First-principles data

HISS run on RuCo2Ni2Al5 in Cm, (11-20) surface, 8.1 Å film finished: work function = 4.91 eV
HSE06 run on Au₆Ag₂In (010) in No. 12, thickness t = 8.3 Å finished: work function = 4.67 eV